First-principles data

C12F8AuN5O3 (C2) | rVV10 | shear modulus (Hill average): 2.53 GPa | Young's modulus (Hill average): 6.75 GPa | Poisson's ratio (Hill average): 0.335
Zr5Al2C2N (R-3m) | PET-OMat-S (machine-learned potential) | shear modulus (Hill average): 92.16 GPa | Young's modulus (Hill average): 225.0 GPa | elastic constant C11: 262.8 GPa | elastic constant C12: 80.30 GPa | elastic constant C13: 70.87 GPa | elastic constant C33: 239.9 GPa